{"formula": "Σ57 (871)[-111] symmetric tilt grain boundary in bcc Mo", "xc": "r2SCAN + Landauer transport", "remark": "this method missed its lab check", "specific resistance [fΩ m²]": 0.575, "mean electron reflection probability [%]": 40.2, "Landauer conductance per area [×10¹⁵ S/m²]": 0.6979}
{"formula": "Σ27 (552)[1-10] symmetric tilt grain boundary in fcc Al", "xc": "LAK + Landauer transport", "remark": "the same calculation in r2SCAN missed its lab check", "specific resistance [fΩ m²]": 0.455, "mean electron reflection probability [%]": 38.1, "Landauer conductance per area [×10¹⁵ S/m²]": 0.8358}
{"formula": "symmetric tilt grain boundary in hcp Re with tilt axis [1-100] and grain boundary plane (11-26)", "xc": "LAK + Landauer transport", "remark": "the same calculation in r2SCAN missed its lab check", "specific resistance [fΩ m²]": 0.922, "mean electron reflection probability [%]": 55.3, "Landauer conductance per area [×10¹⁵ S/m²]": 0.6003}
{"formula": "asymmetric 48.2° grain boundary (5 -7 1)/(-1 -1 1) (Σ15) in fcc Ir", "xc": "r2SCAN + Landauer transport", "remark": "this method missed its lab check", "specific resistance [fΩ m²]": 0.601, "mean electron reflection probability (incident from the (5 -7 1) grain) [%]": 55.6, "mean electron reflection probability (incident from the (-1 -1 1) grain) [%]": 52.5, "Landauer conductance per area [×10¹⁵ S/m²]": 0.8989}